Computed values

hydroxylated α-cristobalite SiO2(101) (single silanols, 4.9 OH/nm²), band of the O-H stretch of weakly hydrogen-bonded OH bonded to Si (the higher in wavenumber of 2 such; 2 modes per cell) at the reacting site before the step O-H* + Ru(EtCp)(dmpd) → O-Ru(dmpd)* + EtCpH (dmpd = 2,4-dimethylpentadienyl), 1.6 nm² cell by DFT-PBEsol → mean length of the bonds involved in the stretch 0.979 Å
monoclinic HfO2 (P21/c), F on O's site next to Y on Hf's site, charge -1, spin 1/2, on the O site with 3 Hf at a mean 2.08 Å, about C1 symmetry, nucleus: Hf with 7 O at 2.04 to 2.26 Å, 5.65 Å from the atom with the most spin by DD-PBE0 on HSE06 geometries → N↑ − N↓ in the atom's Voronoi cell 0.011 electrons
normal Si–Si bond carrying 2 additional Cl atoms close to the interface of Si(001) with nitrided SiO2, 1.2 Å into the Si from interface 1 by hybrid DFT (HSE06) (remark: one site in one model; a metastable level; includes a wider rearrangement of the stack; the defect moves or rebonds away from this site; this method missed its lab check) → defect level (+2/+1) above EV of silicon 0.43 eV
In2O3 in the amorphous state, O atom (bonded to 4 In at 2.10 to 2.28 Å), defect-free, quenched sample 6 by DFT (r2SCAN) (remark: such values missed their lab check; a learned potential made the glass) → ¹⁷O C_Q -2.48 MHz, EFG asymmetry parameter η 0.64